DFT results

1. N-doped 180° (010) domain wall (N on the O site) in the polar orthorhombic Pca2_1 phase of HfO2, tetragonal mode preserved across the wall, polar layers in registry, charge state -1, defect at (0.25, 0.75, 0.25) in the nonpolar parent cell, 3-fold coordinated O site, one defect per 106 Å² of wall: PBEsol on r²SCAN+rVV10 geometries (remark: not checked against measurements; uncorrected for its images' field, which can attract the wall) defect binding energy at the domain wall, where positive values favour binding 0.139 eV, energy difference between the two domains (absolute value) 0.003 eV